First-principles data

1T-CrTe₂ (P-3m1, No. 164), two-dimensional crystal, 1L | rev-vdW-DF2 | magnetic moment per atom: 0.79 μB/atom
AgTiGe, (10-10) film, about 12 Å thick (on the ordered crystal's own axes), with Tl for the outermost Ag | GGA-PBEsol | magnetic moment per atom: 0.00 μB/atom
L10 MnGa (P4/mmm), (110) surface, 9.6 Å film | GGA-PBE | magnetic moment per atom: 1.41 μB/atom
1T-VTe₂ (P-3m1, No. 164), two-dimensional crystal, 3-layer slab | DFT-LDA | magnetic moment per atom: 0.00 μB/atom
CoRh(11-20) surface (R-3m, No. 166), 7.8 Å thick film | GGA-PBEsol | magnetic moment per atom: 1.11 μB/atom
ZnRuFeGe (I4/mmm, No. 139) | r²SCAN | magnetic moment per atom: 0.58 μB/atom
NiCoFe₂(110) surface (Pmmm, No. 47), 8.1 Å thick film | GGA-PBEsol | magnetic moment per atom: 1.88 μB/atom
CoNi3Ag4Cu8 (P3m1) | r²SCAN | magnetic moment per atom: 0.22 μB/atom